First-principles data

GaN in P6$_3$mc, perfect 1/3⟨11-20⟩ basal screw dislocation, Burgers vector 1/3⟨11-20⟩, line along ⟨11-20⟩, core structure: glide set, reconstructed with a double period, dipole array with cores 16 Å apart
functional: DFT-r2SCAN
remark: not checked against measurements
shortest Ga-N bond (at the core): 1.89 Å
longest Ga-N bond (at the core): 2.12 Å
N-N bond length (at the core): 1.55 Å
Ga-Ga bond length (at the core): 2.54 Å